YPS (space group Pnma) was studied in r2SCAN, where its ΔH_f equals -1.80 eV/atom.